When the (010) facet of NaNiO2 (Pmmn) (slab thickness = 11.3 Å) is calculated with DFT (LDA), the theoretical Eg is 0.0 eV.
We ran DFT-PBEsol on the (100) facet of NaAcPb2S4 (I4/mmm) (slab thickness = 5.9 Å) and found that its theoretical Eg is 1.9 eV.
When Ta3AgAu (I4mm) is calculated with DFT-HSE06, the theoretical Eg is 0.0 eV.
We ran HSEsol on the (11-20) facet of La2PAs (R-3m) (slab thickness = 8.5 Å) and found that its theoretical Eg is 0.6 eV.
When ZrTi2VN4 (R-3m) is calculated with vdW-DF-cx, the theoretical Eg is 0.0 eV.
When the (11-20) facet of SrSnS3 (R-3) (slab thickness = 13.6 Å) is calculated with MS0, the theoretical Eg is 1.8 eV.
When a two-dimensional (2D) nanosheet of PbMn2Br6 (C2/m) (1L) is calculated with HISS, the theoretical Eg is 4.5 eV.
When the (110) facet of YScRhPt (P4mm) (slab thickness = 7.0 Å) is calculated with r2SCAN+SOC, the theoretical Eg is 0.0 eV.
When the (110) surface of HfZr4Zn5 (P4/mmm) (7.0 Å film) is calculated with SOGGA, the theoretical Eg is 0.0 eV.
We ran DFT-HSE06 on the (110) facet of HfTa4Ir5 (P4/mmm) (slab thickness = 4.1 Å) and found that its theoretical Eg is 0.0 eV.
When the (100) facet of LaPtGe3 (I4mm) (slab thickness = 4.5 Å) is calculated with DFT-HSE06, the theoretical Eg is 0.0 eV.
When the (110) facet of RhPtGe (F-43m) (slab thickness = 6.1 Å) is calculated with DFT-HSE06, the theoretical Eg is 0.0 eV.
We ran DFT-r2SCAN on the (111) facet of SrTl3 (Pm-3m) (slab thickness = 16.9 Å) and found that its theoretical Eg is 0.0 eV.
We ran r2SCAN-L on Ti3SnC (Pm-3m) and found that its theoretical Eg is 0.0 eV.
When Ag4Al (I4/m) is calculated with DFT-PBEsol, the theoretical Eg is 0.0 eV.
When the (100) facet of KInTe2 (I4/mcm) (slab thickness = 12.8 Å) is calculated with PBEsol+D3, the theoretical Eg is 1.4 eV.
When the (110) surface of LaScAgGa (F-43m) (5.1 Å film) is calculated with DFT-PBEsol, the theoretical Eg is 0.0 eV.
We ran PBEsol+U on InVO4 (Cmcm) and found that its theoretical Eg is 3.1 eV.
When Ta2Rh3 (Fdd2) is calculated with DFT-r2SCAN, the theoretical Eg is 0.0 eV.
When GaTe (R-3m) is calculated with DFT (LDA) (remark: doubtful: the gap is so narrow that the bands may be crossed or inverted), the theoretical Eg is 0.1 eV. In experiments on GaTe (layered, C2/m), the band gap is 1.8 eV (0 K).
We ran rMS-RPBEl on a slab model of the (010) surface of Hf2ZrIn3 (t_film ≈ 13 Å, surface ∥ parent {110}_tet, Ga replacing the outermost In) and found that its theoretical Eg is 0.0 eV.
When the (110) facet of Sc3AuIn2 (P4/mmm) (slab thickness = 9.4 Å) is calculated with DFT-HSE06, the theoretical Eg is 0.0 eV.
When CoRh3As4S4 (R3) is calculated with DFT-HSE06, the theoretical Eg is 1.9 eV.
We ran DFT-r2SCAN on the (110) facet of MgScAu2 (Fm-3m) (slab thickness = 14.0 Å) and found that its theoretical Eg is 0.0 eV.
When a slab model of the (010) surface of Al2Cu (~8 Å thick ({110} of the parent cubic lattice)) is calculated with DFT-HSE06, the theoretical Eg is 0.0 eV.
We ran DFT-PBEsol on the (110) surface of Cs5HF4 (I4/m) (6.7 Å film) and found that its theoretical Eg is 2.5 eV.
When Mg4Pd3Au (R-3m) is calculated with DFT-HSE06, the theoretical Eg is 0.0 eV.
We ran DFT-PBEsol on CuTlTe2 (Fdd2) and found that its theoretical Eg is 0.0 eV. Experimentally, CuTlTe2 (phase not stated) has a band gap of 0.9 eV.
We ran DFT-HSE06 on Ba2AuSe (Pmmn) and found that its theoretical Eg is 0.0 eV.
When the (010) surface of Ta3NbV (C2/m) (6.8 Å film) is calculated with DFT-HSE06, the theoretical Eg is 0.0 eV.
We ran DFT-HSE06 on KAg3Cl6 (Cmmm) and found that its theoretical Eg is 0.0 eV.
We ran DFT-r2SCAN on Hg2Sn4TeSSe4 (Cmmm) and found that its theoretical Eg is 0.0 eV.